DFT results

| Compound | Case | Theory | Remark | Result |
|---|---|---|---|---|
| interstitial N near the interface of SiO2 on Si3N4 | 1.2 Å into the amorphous SiO2 from interface 1, bonded to 1 N at charge +3, bonded to 3 Si at charge -3, Fermi level at the VBM of amorphous Si3N4, against N2 molecules | DFT-r2SCAN | one site in one model; its rebonding leaves an atom further out short of a bond; not converged with the cell's size; not checked against measurements | formation energy (q = +2) 2.92 eV |
| baddeleyite-type hafnium dioxide | yttrium-titanium pair (Y$_\text{Hf}$–Ti$_\text{Hf}$), lowest-energy structure taken separately for each charge | DFT-HSE06 | the pair may not be bound; the supercell may bias an open shell's anisotropy; not checked against measurements | hydrostatic strain-induced shift in formation energy for charge state q = -2 at ΔV/V = -1.5%, with E$_F$ at the valence band maximum 137 meV; hydrostatic strain-induced shift in formation energy for charge state q = -2 at ΔV/V = +1.5%, with E$_F$ at the valence band maximum -111 meV; formation enthalpy change of the defect in charge state -2 with -2% equibiaxial strain in the (001) plane, Fermi energy at the valence-band edge 330 meV; formation enthalpy change of the defect in charge state -2 with +2% equibiaxial strain in the (001) plane, Fermi energy at the valence-band edge -268 meV; change in defect formation energy at -1% strain under uniaxial stress along [100], charge state -2, Fermi level at the VBM 107 meV; change in defect formation energy at +1% strain under uniaxial stress along [100], charge state -2, Fermi level at the VBM -108 meV |
| TaI$_5$(ads) → TaI$_4$(ads) + I(ads) on Al-terminated Al$_3$Ta(110), C$_2$H$_5$-precovered at 5.0 nm⁻² | surface cell area 1.4 nm² | optB88-vdW//rev-vdW-DF2 | the same calculation in rev-vdW-DF2 missed its lab check on clean surfaces' barriers; the layer rearranges into a higher form than its reference, and a lower one may exist | activation energy from the adsorbed reactant 0.40 eV |
| elementary step Co(CO)$_2$* → Co(CO)* + CO* over the Al/Co termination of CoAl(110) after deposition of 13.2 Al atoms per nm² | surface cell area 0.91 nm² | RPBE//rev-vdW-DF2 | - | activation energy from the adsorbed reactant 0.73 eV; reverse reaction barrier with respect to separately adsorbed products 0.85 eV; TS energy shift, covered minus clean surface, gas-referenced -0.60 eV |
| clean surface of Al$_2$O$_3$ in the amorphous phase | O atom (in C2H5O; bonded to C, and to Al of the surface; accepting an H bond from O) of reacted EtOH (split into C2H5O (on Al) and H (on O)), adsorbate coverage of 0.90 per nm² | r²SCAN ΔSCF on r²SCAN+rVV10 geometries | one small patch, and a learned potential made the glass; other products may be lower | BE(O 1s) relative to E$_{vac}$ of the surface prior to adsorption (single-line experimental calibration) 537.04 eV; oxygen 1s core-electron binding energy shift (ΔCEBE) from the same level in the substrate 0.17 eV; initial-state O 1s chemical shift referenced to the substrate signal -0.18 eV; O 1s final-state shift vs. the substrate line 0.35 eV |
| ligand exchange reaction [TiO(H$_2$O)$_5$]²⁺ + C$_4$H$_6$O$_5$ → [TiO(C$_4$H$_6$O$_5$)(H$_2$O)$_4$]²⁺ + H$_2$O in water | ligand, in any protonation state: L-malate | r²SCAN-D4/SMD//B3LYP-D4 with no outer waters | not checked against measurements, and ωB97M-V/SMD's mean absolute error on binding constants is 9.3 log units | logarithm of the equilibrium constant (log_10 K) at 25 °C -1.6 |
| amorphous In-Ga oxide (In:Ga = 1:5) | O atom (bonded to 1 In and 2 Ga; 3.97 Å from the defect) at interstitial H (charge +1; as a hydroxyl; nearest metals Ga at 2.4 Å, Ga at 2.5 Å, In at 2.5 Å, Ga at 2.7 Å and Ga at 3.3 Å) | LAK on r²SCAN geometries | such values missed their lab check; a learned potential made the glass | nuclear quadrupole coupling constant C_Q of ¹⁷O 5.63 MHz |
| amorphous In-Zn oxide (In:Zn = 2:1) | O atom (bonded to 3 In and 2 Zn; to 3 In and 1 Zn without the defect; 2.77 Å from the defect) at an O vacancy holding two H (charge +2; as one H on metal and a hydroxyl; the missing O was bonded to 2 In and 2 Zn; nearest metals Zn at 2.2 Å, In at 2.2 Å, Zn at 2.3 Å, In at 2.6 Å and In at 2.9 Å) | HSE06 on r²SCAN geometries | such values missed their lab check; a learned potential made the glass; includes a lasting rearrangement of the glass | nuclear quadrupole coupling constant C_Q of ¹⁷O -1.37 MHz |